Formula  Space group  Case  Theory  Remark  Result
Mg3Ni2In2(0001) surface  No. 166  d_slab = 13.9 Å  DFT (r2SCAN)  -  WF 2.7 eV
CaAg3Ga2  P6/mmm  Al substituting for Ga, 1 in 12  MS1  -  electronic DOS in a window of about ±0.4 eV centered on the Fermi energy 0.369 states/eV per atom
UCuSb2  P4/nmm  (101) surface, 3.9 Å film  BEEF-vdW  doubtful: it includes the strain energy of another functional's geometry  surface energy σ 0.9 J/m^2
Sr3Sc4O9  R3  K substituting for Sr (site 3 of 3), 1 in 6  r2SCAN+D3(BJ)-ATM  -  net spin magnetization integrated over the cell 1 Bohr magnetons; maximum atom-resolved spin moment 0.240 Bohr magnetons
ScGaAlN3  P63mc  O substituting for N (next to 3 Al and 1 Sc), 1 in 18  SevenNet-0 (machine-learned potential)  -  ΔE_sub -2.6 eV
LaYAuSi3  Fmmm  Cd substituting for Au, 1 in 4  HISS  -  electronic DOS in a window of about ±0.4 eV centered on the Fermi energy 0.267 states/eV per atom
PbO  I4/m  Cu substituting for Pb, 1 in 12  rVV10  -  ΔE_sub 1.5 eV
Cd3ZnSn2O8  No. 44  neutral zinc on the cadmium site (Zn_Cd) (4-fold site), 28-atom cell, chemical potentials of the pure elements  hybrid DFT (HSE06)  doubtful: it includes the strain energy of another functional's geometry  defect formation enthalpy ΔHf -0.5 eV
Cs6Fe2O5  No. 8  substitutional aluminum impurity at the iron site (Al_Fe) (site 1 of 2), 1 out of 4  DFT-PBEsol  -  a-axis length 7.409 Å; unit-cell parameter b 12.09 Å; c lattice constant 7.271 Å; average distance from the dopant site to its 3 nearest neighbors 1.768 Å; ΔV_atom/V_atom 0.843 %
Ir4Al(001) surface  No. 87  d_slab = 9.6 Å  hybrid DFT (HSE06)  doubtful: it includes the strain energy of another functional's geometry  surface energy σ 3.1 J/m^2
KMgSbCl6  No. 149  -  DFT-PBEsol  -  electron effective mass 1.22 m0
Ca4AsBiO  No. 107  substitutional hydrogen impurity at the oxygen site (H_O), 1 out of 5  DFT (r2SCAN)  -  net spin magnetization integrated over the cell 1 Bohr magnetons; maximum atom-resolved spin moment 0.091 Bohr magnetons
Cd4ZnSeTe4  Cm  -  Stillinger-Weber (force field)  without LO-TO splitting  highest phonon wavenumber at q = 0 (without LO–TO splitting) 284 cm-1
LaY2Sc2  -  (101) film, about 12 Å thick (on the ordered crystal's own axes), with Zr for the outermost Sc  DFT (r2SCAN)  -  electronic DOS in a window of about ±0.2 eV centered on the Fermi energy 1.471 states/eV per atom
YScPt2  Fm-3m  -  WC  -  electronic DOS in a window of about ±0.4 eV centered on the Fermi energy 0.616 states/eV per atom
ScHfZr2N4  P2/m  neutral Hf-on-Sc antisite, 32-atom cell, from the pure elements  r2SCAN+SOC  doubtful: it includes the strain energy of another functional's geometry  defect formation enthalpy ΔHf 0.8 eV